Simulation summary

(101) face of fluorinated anatase TiO2 (terminal F: 5.2 per nm², bridging F: 5.2 per nm²) after 3.4 O per nm² were each replaced by 2 F atoms, simulation cell with a 1.16 nm² cross-section parallel to the surface; r²SCAN+rVV10 (remark: a rebuilt layer, which a real surface needn't reach; from a provisional projection); ⟨ICOHP⟩ of F–Ti bonds, added F bound to 1 Ti: -6.44 eV; ICOBI bond index of the F–Ti bonds, averaged over added F with Ti coordination number 1: 0.98